DFT results

Within r²SCAN + T-matrix and Boltzmann transport, La_Si in beta-silicon nitride in No. 176 (q = -1, La relaxed off-site to a vacancy–interstitial-like geometry, no electron–phonon scattering, defect density 1e20 cm⁻³, isotropic average) (remark: this method missed its lab check on dopants that give free carriers; the defect's scattering is probably a little low; this method makes the pure crystal's conductivity far too high) is found to have a 1/κ_defective − 1/κ_pristine at 300 K of 13 m K/kW.